AM05 predicts that VHfB4 [Immm, #71] has a density of states within about 0.4 eV of the Fermi level of 0.350 states/eV per atom.

PBE+D3(BJ) predicts that neutral interstitial H in ordered GaTe0.25Se0.75 [P3m1, #156] (relative to the pure elements, supercell of 32 atoms) (remark: doubtful) has a defect formation energy of 1.24 eV.

MACE-MPA-0 (machine-learned potential) predicts that the (10-10) facet of ordered W0.5Mo0.5C [P-3m1, #164] (7.6-Å-thick slab) has a surface energy of 2.79 J/m2.

r²SCAN+rVV10 gives MoNbSe4 [Cm, #8] a density of states within about 0.2 eV of the Fermi level of 0.516 states/eV per atom.

PBE+D3 gives the (11-20) facet of ZnCdMg2O4 [P3m1, #156] (8.3-Å-thick slab) an ionization energy of 5.66 eV.

rev-vdW-DF2 gives Ge8S4Te3Se [Cm, #8] a density of 5.041 g/cm³, a mean distance to the nearest neighbour of 2.517 Å, a lattice constant a of 8.936 Å, a lattice constant b of 7.822 Å, a lattice constant c of 11.90 Å and a β of the conventional cell of 111.9 °.

PET-OMat-S (machine-learned potential) gives Cr4NiZnSe8 [F-43m, #216] a shear modulus (Hill average) of 28.30 GPa, a Young's modulus (Hill average) of 74.86 GPa, a highest zone-centre vibration of the computed cell of 276.5 cm⁻¹, an energy of mixing from NiCr2Se4 and ZnCr2Se4 in the Fd-3m structure of 6.416 meV/atom, a Poisson's ratio (Hill average) of 0.322 and a longitudinal speed of sound in a polycrystal of 4.389 km/s.

GGA-PBEsol gives TaCu [R-3m] a volume of 15.1 Å³/atom.